Computed values

| Compound | Functional | Remark | Result |
|---|---|---|---|
| CH3C(CH2)CH3(ads) → CH3C(CH2)CH2(ads) + H(ads) on the Mo(111) surface | r2SCAN+rVV10//rev-vdW-DF2 | the same calculation in rev-vdW-DF2 missed its lab check | activation barrier from the adsorbed reactant 0.21 eV; energy of the transition state relative to the gas-phase reactant -1.41 eV |
| scission of surface-bound CH3C(O)NC into surface-bound CH3CO and CN on Ru(0001) | r2SCAN+rVV10//rev-vdW-DF2 | the same calculation in rev-vdW-DF2 missed its lab check | activation barrier from the adsorbed reactant 0.86 eV |